Calculated properties

a-SiO2 (4.1 OH/nm²), reaction O-[C4H12NSi]* + Hf(MeCp)2Me(OMe) → O-Hf(MeCp)2(OMe)* + [C4H12NSi]Me (Hf(MeCp)2Me(OMe) = methoxo(methyl)bis(methylcyclopentadienyl)hafnium) at a full inhibitor layer of bis(dimethylamino)dimethylsilane (bound by SiMe2(NMe2)2 + H* → SiC4H12N* + C2H7N; 2.1 per nm²), in-plane cell area 1.45 nm², pressure of the gas 10 Pa by transition-state theory on optB88-vdW//r2SCAN+rVV10 (remark: not checked against measurements; a higher saddle may lie on the way; an unconfirmed saddle; one patch of a glass that a learned potential made; the slab has a lower form; with estimated vibrations) -> log10(k/s⁻¹) from the adsorbed state at 250 °C -15.1